r2SCAN+rVV10 run on freestanding Hf0.5Zr0.5O2 membrane with (110) faces and 12 cation layers, derived from the tetragonal P42/nmc polymorph, indexing cell: 3.6 × 3.6 × 5.2 Å, cation order: alternating Hf/Zr planes, adsorbates: none (remark: not checked against measurements; it may have no barrier to the lower form; only metastable) finished: magnitude of the in-plane cation–anion polar displacement at the film center = 0.031 angstrom, absolute out-of-plane polar displacement of the cations with respect to the anions at mid-film = 0.002 angstrom
r2SCAN+rVV10 run on vacuum-separated HfO2 (010) slab containing 4 cation layers and constructed from the monoclinic structure (space group P21/c), clean slab (remark: not checked against measurements; it may have no barrier to the lower form; only metastable) finished: magnitude of the in-plane cation–anion polar displacement at the film center = 0.079 angstrom, absolute out-of-plane polar displacement of the cations with respect to the anions at mid-film = 0.000 angstrom
r2SCAN+rVV10 run on vacuum-separated ZrO2 (-101) slab containing 8 cation layers and constructed from the monoclinic structure (space group P21/c), under +3% biaxial strain, clean surfaces (remark: not checked against measurements) finished: magnitude of the in-plane cation–anion polar displacement at the film center = 0.040 angstrom, absolute out-of-plane polar displacement of the cations with respect to the anions at mid-film = 0.000 angstrom
r2SCAN+rVV10 run on unsupported (100) slab of rutile TiO2 (space group P42/mnm) containing 6 cation layers, 2×2 surface unit cell, area 54 Å², H2O adsorbed on both sides, 5 on each (remark: not checked against measurements) finished: magnitude of the in-plane cation–anion polar displacement at the film center = 0.072 angstrom, absolute out-of-plane polar displacement of the cations with respect to the anions at mid-film = 0.000 angstrom